Computed values

Within r2SCAN+rVV10, InMe3 adsorbed on fluorinated hexagonal La2O3(0001), with 15.0 F per nm² (associative (non-dissociative) adsorption at 0.83 nm⁻²) (remark: one of several forms of this termination; the surface is metastable, as it has a lower form) is found to have a shortest interfacial C-La bond, adsorbate C to substrate La of 3.14 Å, a shortest interfacial In-F bond, adsorbate In to substrate F of 2.27 Å and a largest change in d(In–C) from the free to the adsorbed molecule of 0.030 Å.